Simulation summary

At the rev-vdW-DF2 level, the sublimation 1/2 Hf2(C8H14NO2)2(OiPr)6(s) → HfC17H35NO5(g) (C8H14NO2 has SMILES COCCN=C(C)C=C(C)[O-]) (molecular solid, space group P-1, 1 formula unit in the primitive cell, assumed isostructural with the zirconium analog) (remark: this method missed its lab check on differences between like compounds) shows a change in zero-point energy on sublimation of -7.2 kJ/mol.